{"formula": "SiCl4 on the Mo/Si-terminated (110) surface of tetragonal MoSi2", "xc": "RPBE//rev-vdW-DF2", "remark": "the same calculation in rev-vdW-DF2 missed its lab check", "adsorption energy E_ads (negative = bound) [eV]": -0.37, "formation energy relative to HCl(g), SiH4(g) and H2(g) [eV]": -3.12}
{"formula": "OH* on rutile TiO2(110) chlorinated with 2.6 on-top and 2.6 bridging Cl per nm²", "case": "coverage 0.87 per nm², intact", "xc": "rev-vdW-DF2//r2SCAN+rVV10", "remark": "not checked against measurements; depends on the slab's thickness; a bond of the surface opens", "adsorption energy (negative if bound) [eV]": -2.53}